First-principles data

Formula, Symmetry, System, Method, Remark, Result
AuPtCaGe2, P4/nmm, -, r2SCAN, -, V_zz(Au) -2.15 ×10²¹ V/m²; EFG asymmetry (Au) 0.00; Au NQCC (absolute value) 28.4 MHz; highest nuclear quadrupole resonance frequency of gold 14.2 MHz
La5AuIn2, Pbam, 197Au Mössbauer spectrum, r2SCAN, -, Mössbauer quadrupole splitting of gold -1.25 mm/s; V_zz(Au) -10.9 ×10²¹ V/m²; EFG asymmetry (Au) 0.74
VIr2Si, P4/mmm, Ir-193 Mossbauer data, r2SCAN, -, Mössbauer quadrupole splitting of iridium -0.40 mm/s; V_zz(Ir) -2.34 ×10²¹ V/m²; EFG asymmetry (Ir) 0.82
ordered CdSn0.5Si0.5P2, I-4, manganese replacing tin, r2SCAN with HSE06 band edges, further charges may be stable, trap level E_t − E_v (+/0) 0.32 eV; trap depth E_c − E_t (+/0) 1.64 eV
Bi6GeTe10, R-3m, holes, HSE06+SOC, -, thermopower S with 1e+21 carriers/cm³ at 300 K 4 uV/K
chalcopyrite cadmium germanium arsenide, -, vacant germanium site, HSE06, -, trap level E_t − E_v (2+/0) 0.04 eV; trap depth E_c − E_t (2+/0) 0.48 eV
AuPt6Rh, P4/mmm, -, r2SCAN+SOC, -, MAE density 4.18 MJ/m³; MAE 3.2 meV per magnetic atom; magnetocrystalline anisotropy field μ₀H_A 33 T
HfTiO4, I41/a, "Nb on Hf's site, in the growth that favours it most", r2SCAN with HSE06 band edges, further charges may be stable, defect formation energy at the valence band maximum (q = +1) -2.98 eV; defect formation energy at the valence band maximum (q = 0) 0.64 eV